RPA@r²SCAN predicts that ordered Si<sub>0.625</sub>Ge<sub>0.375</sub> [Cm, No. 8] has a mixing enthalpy (reference states: Si and Ge, both in space group P63/mmc) of 1.487 meV per atom.